Computed values

Task: estimate the DFT-PBEsol result for IrCu7 (space group P4/mmm).
Answer: formation energy 0.07 eV/atom